Calculated properties

| Compound | Symmetry | Case | Functional | Remark | Result | lab value |
|---|---|---|---|---|---|---|
| LaSnN | P4/nmm | - | r2SCAN meta-GGA | - | ΔE_f -0.77 eV/atom | - |
| ordered Sn0.125Si0.375Ge0.5 | P3m1 | - | DFT (PBEsol) | - | average volume per atom 23.0 A^3/atom | - |
| TiIr2In | I4/mmm | with the lattice vectors of HfIr2In | r2SCAN meta-GGA | - | avg. NN distance r_NN 2.816 Å; average nearest-neighbor distance at the 12-coordinate Ti site 2.895 Å | - |
| ordered MgS0.2Se0.8 | I4/mmm | - | LC-ωPBE | - | calculated direct band gap 7.918 eV | - |
| SrLuPt2Ga2 | P-3m1 | - | DFT (PBEsol) | - | ΔE_f -0.95 eV/atom | - |
| RbNaCdSe2 | I-4m2 | - | PET-OMat-S (machine-learned potential) | - | B_0 18 GPa | - |
| BaCuSn3 | I4mm | - | optB88-vdW | - | lowest ω_opt(Γ) (< 0 if imaginary) 60.94 cm⁻¹ | - |
| Al3GaP2As2 | Amm2 | uniaxially strained by +1.6% along [100], zero transverse strain | HSE06 hybrid DFT | - | calculated E_gap 1.95 eV | - |
| Cu3Au-type PtCu3 | - | - | r2SCAN meta-GGA | - | lattice parameter a 3.684 Å; density 12.81 g/cm³; avg. NN distance r_NN 2.605 Å; avg. distance from Cu to its 12 NNs 2.605 Å | a = 3.68 Å (cP4) |
| AgHg2AlS4 | I-42m | - | r2SCAN+D4 | doubtful | hole effective mass (harmonic mean over directions) 1.093 m0 | - |
| Mg3ZnSeTe3 | Cm | -1.5% biaxial strain in the (100) plane | PET-OMAD-S (machine-learned potential) | without LO-TO splitting | highest Γ-point phonon frequency 292 cm⁻¹ | - |
| ordered Na0.5Li1.5S | P-4m2 | - | HSE06 hybrid DFT | - | calculated E_gap 4.48 eV | - |
| Au4CuSn3 | Pmm2 | - | DFT-LDA | doubtful: it relaxed to a cell whose proportions differ from the given one's by over 8% | ΔE_f 0.03 eV/atom | - |
| Rh4Ni | I4/m | at 10 GPa | r2SCAN meta-GGA | - | average volume per atom 12.7 A^3/atom | - |
| zinc-blende GaN | F-43m | +4.5% shear, axes [110] and [001] | DFT (PBEsol) | - | ΔE vs. the undeformed cell 11.00 meV/atom; τ_shear 6.883 GPa | - |
| KHI2 | I4/mcm | (001) plane strained biaxially by -1.5% | r2SCAN meta-GGA | - | average volume per atom 34.4 A^3/atom | - |
| SrCo2Ge2 | Fmmm | - | PET-OMat-S (machine-learned potential) | - | average volume per atom 17.9 A^3/atom | - |
| CaGeBr4 | C2/m | - | DFT-LDA | - | lowest ω_opt(Γ) (< 0 if imaginary) 42.79 cm⁻¹ | - |
| LiInS2 | P-4m2 | - | DFT (PBEsol) | - | Θ_D (elastic) 261.7 K | - |
| CaMgGe2Al | I-4m2 | - | DFT (PBEsol) | - | B_0 57 GPa | - |
| Hf2Ru | P-3m1 | - | rev-vdW-DF2 | - | DOS near E_F (about ±0.2 eV) 1.214 states/eV per atom | - |
| TiAg2 | P4/nmm | - | HISS | - | B_0 101 GPa | - |
| FeVO4 | F222 | on the lattice of FeNbO4 | HSE06 hybrid DFT | - | calculated E_gap 1.42 eV | unstrained FeVO4 (phase I, P-1): band gap = 2.1 eV |
| EuSnSeTe | R-3m | - | rVV10+U | - | calculated E_gap 0.41 eV | - |
| ordered Sn0.5Ge0.5Se2 | C2 | uniaxial strain ε = -1% along [100] | r2SCAN meta-GGA | - | ΔE vs. the undeformed cell 0.119 meV/atom; uniaxial tensile stress (negative in compression) -0.128 GPa | - |
| ZnIn4P4Se | R3m | - | r2SCAN meta-GGA | without LO-TO splitting | highest Γ-point phonon frequency 355 cm⁻¹ | - |
| La2PdZnAs2O2 | P-4m2 | (110) plane strained biaxially by +2.4% | MACE-MPA-0 (machine-learned potential) | - | average volume per atom 19.0 A^3/atom | - |
| In5NP2As2 | R3m | at 1 GPa | r2SCAN meta-GGA | - | lowest ω_opt(Γ) (< 0 if imaginary) 32.43 cm⁻¹ | - |
| Sc4HfZrN4 | C2/m | - | TPSS | - | DOS near E_F (about ±0.4 eV) 0.471 states/eV per atom | - |
| Li3LaBi2 | P-3m1 | - | DFT-LDA | doubtful: the gap is so narrow that the bands may be crossed or inverted | calculated E_gap 0.07 eV | - |
| TaNbPt2Pd8 | C2/m | - | HSE06 hybrid DFT | - | DOS near E_F (about ±0.4 eV) 0.418 states/eV per atom; Γ-point frequency of the computational cell's topmost phonon branch 215.5 cm⁻¹; ΔH_mix relative to NbPtPd4 (Cmmm) and TaPtPd4 (Cmmm) 0.007 meV/atom | - |
| ReTe2 | P-6m2 | - | HSE06 hybrid DFT | - | calculated E_gap 0.00 eV | - |